Simulation summary

1. SrLa12Sn2TcO24 [P-1]: r2SCAN density ρ 5.95 g/cm3, decomposition energy ΔE$_{d}$ (compound minus competing phases) 92 meV atom⁻¹, crystal binding energy relative to isolated atoms 6.46 eV atom⁻¹